Calculated properties

Formula & Space group & System & Theory & Energy relative to the unstrained cell [meV/atom] & Mean in-plane stress, positive in tension [GPa] \\
\hline
CdZn6Se3Te4 & R3m & +2% isotropic strain within the (0001) plane & Stillinger-Weber (force field) & 7.282 & 2.102 \\